Simulation summary

Within r2SCAN+D3(BJ), Ga2PtMg6 [P-62m, no. 189] is found to have a ΔH_f of -0.4 eV atom⁻¹.
Co8Ta [I4/mmm, no. 139] was studied in DFT-HSE06 (remark: doubtful: it includes the strain energy of another functional's geometry), where its ΔH_f equals -0.1 eV atom⁻¹.
Within DFT-HSE06, Al2GaMg2 [P2/m, no. 10] (remark: doubtful: it includes the strain energy of another functional's geometry) is found to have a ΔH_f of 0.0 eV atom⁻¹.
CuRbH2 [Fd-3m, no. 227] was studied in DFT (LDA), where its ΔH_f equals -0.3 eV atom⁻¹.
Within PBEsol+D3, a two-dimensional (2D) nanosheet of AsSeCl [C2/m, no. 12] (1L) is found to have a ΔH_f of -0.4 eV atom⁻¹.
Within DFT-r2SCAN, InAu2Hf2 [P42/mnm, no. 136] is found to have a ΔH_f of -0.5 eV atom⁻¹.
Within DFT-PBEsol, PdCrAs [Pnma, no. 62] is found to have a ΔH_f of -0.2 eV atom⁻¹.
Al3IrNbTa [P63mc, no. 186] was studied in DFT-PBEsol, where its ΔH_f equals -0.6 eV atom⁻¹.
A two-dimensional (2D) nanosheet of ZrOTe [P4/nmm, no. 129] (1L) was studied in r2SCAN+D3(BJ), where its ΔH_f equals -2.3 eV atom⁻¹.
SnTi3Sc2Na2O12 [R3, no. 146] was studied in DFT-r2SCAN, where its ΔH_f equals -3.1 eV atom⁻¹.
Ti2NbHfO8 [Cmmm, no. 65] was studied in DFT-HSE06 (remark: doubtful: it includes the strain energy of another functional's geometry), where its ΔH_f equals -3.1 eV atom⁻¹.
Zn2Cd2TeS3 [Cm, no. 8] was studied in DFT-PBEsol, where its ΔH_f equals -0.6 eV atom⁻¹.
Within DFT-r2SCAN, Ru2LaGeN [Cmcm, no. 63] is found to have a ΔH_f of -0.7 eV atom⁻¹.
Within DFT-r2SCAN, ZnCdMgO3 [P2/m, no. 10] is found to have a ΔH_f of -1.8 eV atom⁻¹.
In2AgCa3 [P4/mmm, no. 123] was studied in r2SCAN+SOC (remark: doubtful: it includes the strain energy of another functional's geometry), where its ΔH_f equals -0.5 eV atom⁻¹.
Within DFT-PBEsol, Po3Se [Im-3m, no. 229] is found to have a ΔH_f of 0.1 eV atom⁻¹.
Within DFT-r2SCAN, CuCsFr3Br3 [Amm2, no. 38] is found to have a ΔH_f of -1.4 eV atom⁻¹.
Within SevenNet-0 (machine-learned potential), Zn4Ag3CuLi [Imm2, no. 44] is found to have a ΔH_f of -0.1 eV atom⁻¹.
scheelite-type VLuO4 was studied in LAK (remark: doubtful: it includes the strain energy of another functional's geometry), where its ΔH_f equals -3.3 eV atom⁻¹.
PdRuSc2 [P4/mmm, no. 123] was studied in OFR2 (remark: doubtful: it includes the strain energy of another functional's geometry), where its ΔH_f equals -0.8 eV atom⁻¹.
Al7P4As3 [R3, no. 146] was studied in revTPSS, where its ΔH_f equals -0.5 eV atom⁻¹.
Within optB86b-vdW, WO3 [P63/mcm] (remark: doubtful: it includes the strain energy of another functional's geometry) is found to have a ΔH_f of -2.2 eV atom⁻¹. As measured, WO3 (P21/c) has a formation enthalpy of -196.3 kcal/mol.
Within DFT-r2SCAN, SnGa2ZnSr [Imm2, no. 44] is found to have a ΔH_f of -0.4 eV atom⁻¹.
SnVS4 [Pmn21, no. 31] was studied in DFT (LDA) (remark: doubtful: it includes the strain energy of another functional's geometry), where its ΔH_f equals -0.7 eV atom⁻¹.
SnNaBr3 [Cmc21, no. 36] was studied in PET-OMat-S (machine-learned potential) (remark: doubtful: it includes the strain energy of another functional's geometry), where its ΔH_f equals -1.2 eV atom⁻¹.
K2NH5 [Cm] was studied in DFT-PBEsol, where its ΔH_f equals -0.3 eV atom⁻¹.
Within r2SCAN+D4, Ba2AuN [R-3m] is found to have a ΔH_f of -0.7 eV atom⁻¹.
Al7Cu3Ru4 [P4/mmm, no. 123] was studied in DFT-PBEsol, where its ΔH_f equals -0.5 eV atom⁻¹.
VFe2C [Pna21] was studied in rev-vdW-DF2 (remark: doubtful: it includes the strain energy of another functional's geometry), where its ΔH_f equals -0.2 eV atom⁻¹.
NaLi2Ba3SbBi2 [Amm2] was studied in WC, where its ΔH_f equals -0.9 eV atom⁻¹.
Within DFT-r2SCAN, HgZnCd4S4Se2 [Cm, no. 8] is found to have a ΔH_f of -0.7 eV atom⁻¹.
Tl2MnSnTe4 [I-42m] was studied in DFT-r2SCAN (remark: not the ground state), where its ΔH_f equals -0.4 eV atom⁻¹.